The initial uptake of tetrakis(dimethylamido)hafnium after the inhibitor aniline (100 Pa; a full layer wherever it stays) on bare W(110) versus 4H-SiC(0001), with one OH on each top Si atom (precursor supplied at 10 Pa) was studied in transition-state theory on r2SCAN+rVV10 (no better than guessing on published processes) (remark: this method missed its lab check on sticking probabilities; first steps on ideal surfaces, not a film's selectivity; this approach missed its lab check on selectivity; uptake on W(110) is rough; uptake on hydroxylated SiC may be too high), where its log10 of the uptake rate on W(110) over that on hydroxylated SiC at 150 °C equals -3.9, its log10 of the uptake rate on W(110) over that on hydroxylated SiC at 250 °C equals -4.8 and its log10 of the uptake rate on W(110) over that on hydroxylated SiC at 350 °C equals -4.1.